Ni2HgPb [#187] by DFT-r2SCAN → density of states within about 0.4 eV of the Fermi level 0.551 states/eV per atom
Pd2AuAg [#10], Cd-on-Pd substitution (Cd_Pd) (next to 2 Ag, 4 Au and 6 Pd), 1/16 substitution by DFT-PBE → density of states within about 0.4 eV of the Fermi level 0.478 states/eV per atom
B2 ScCu [Pm-3m] by DFT-PBE → density of states within about 0.4 eV of the Fermi level 0.830 states/eV per atom, shear modulus (Hill average) 40.13 GPa, Young's modulus (Hill average) 104.6 GPa, elastic constant C11 129.8 GPa, elastic constant C12 68.31 GPa, elastic constant C44 47.96 GPa
Ba2LaCu2TaO8 [#123], In-on-Cu substitution (In_Cu), 1/4 substitution by DFT-PBEsol → density of states within about 0.4 eV of the Fermi level 0.100 states/eV per atom
W2NiCuAl4 [P4/mmm] by DFT-PBEsol → density of states within about 0.4 eV of the Fermi level 0.760 states/eV per atom, shear modulus (Hill average) 62.81 GPa, Young's modulus (Hill average) 168.1 GPa, elastic constant C11 226.8 GPa, elastic constant C12 163.5 GPa, elastic constant C13 142.0 GPa
ordered PtTe0.25S0.25Se1.5 [#6] by PBE+D3(BJ) → density of states within about 0.4 eV of the Fermi level 0.269 states/eV per atom, energy of mixing from Pt2SSe3 and Pt2TeSe3 in the P2/m structure 4.058 meV/atom
WTiMoS6 [#156], As-on-S substitution (As_S) (site 5 of 6), As doping level: 16.7% by GFN1-xTB (tight binding) → density of states within about 0.4 eV of the Fermi level 0.751 states/eV per atom
ordered Ga0.25Al0.75As [#12], -1.2% biaxial strain in the (11-20) plane by DFT-r2SCAN → density of states within about 0.4 eV of the Fermi level 0.241 states/eV per atom
TaWMo2P4 [#38], neutral Mo monovacancy (V_Mo) (site 1 of 2), 24-atom simulation cell by DFT-PBEsol → density of states within about 0.4 eV of the Fermi level 0.341 states/eV per atom
PtCu3Al6 [#156], neutral Al on the Cu site (Al_Cu) (site 2 of 3), 30-atom simulation cell by DFT-PBEsol → density of states within about 0.4 eV of the Fermi level 0.275 states/eV per atom
ordered Hf0.75Ti0.25N [#221] by WC → density of states within about 0.4 eV of the Fermi level 0.360 states/eV per atom
BaSrZrNbO6 [#216], neutral Zr on the Sr site (Zr_Sr), 40-atom simulation cell by DFT-PBEsol → density of states within about 0.4 eV of the Fermi level 0.342 states/eV per atom
Mo3Sb7 [Im-3m] by DFT-PBEsol (remark: doubtful: the average over energy may be far from the value at the Fermi level itself, and can even change the other way) → density of states within about 0.4 eV of the Fermi level 0.707 states/eV per atom
W3Al5 [#47], Cd-on-Al substitution (Cd_Al) (site 3 of 4), Cd doping level: 20% by revTPSS → density of states within about 0.4 eV of the Fermi level 0.614 states/eV per atom
Y2AlSi2 [#12], neutral Al monovacancy (V_Al), 35-atom simulation cell by DFT-PBE → density of states within about 0.4 eV of the Fermi level 0.511 states/eV per atom
MoAlB MAB phase by DFT-PBE → density of states within about 0.4 eV of the Fermi level 0.229 states/eV per atom
Mn2SbBi [P-6m2] by DFT-PBEsol → density of states within about 0.4 eV of the Fermi level 0.562 states/eV per atom, spin polarisation near the Fermi level -9.66 %, largest spin moment on one atom 3.611 μB
Mg6SnAs [#38], Ag-on-Mg substitution (Ag_Mg) (next to 10 Mg and 2 Sn), Ag doping level: 16.7% by TPSS → density of states within about 0.4 eV of the Fermi level 0.325 states/eV per atom
TaC [#186], B-on-C substitution (B_C) (site 1 of 2), 1/16 substitution by DFT-PBE → density of states within about 0.4 eV of the Fermi level 0.368 states/eV per atom
TaTi3Si4 [#47] by DFT-PBE → density of states within about 0.4 eV of the Fermi level 0.608 states/eV per atom
LiLaSb2 [#129], Ca-on-La substitution (Ca_La), 1/8 substitution by DFT-PBEsol (remark: doubtful) → density of states within about 0.4 eV of the Fermi level 0.303 states/eV per atom
bcc Ta by DFT-PBEsol → density of states within about 0.4 eV of the Fermi level 1.283 states/eV per atom
CoNi2Sn2S2 [#12] by DFT-PBE → density of states within about 0.4 eV of the Fermi level 0.559 states/eV per atom, spin polarisation near the Fermi level -14.33 %, largest spin moment on one atom 0.643 μB
Pt2Ga3 [#164], Cd-on-Ga substitution (Cd_Ga) (6-fold site), Cd doping level: 5.56% by DFT-PBEsol → density of states within about 0.4 eV of the Fermi level 0.243 states/eV per atom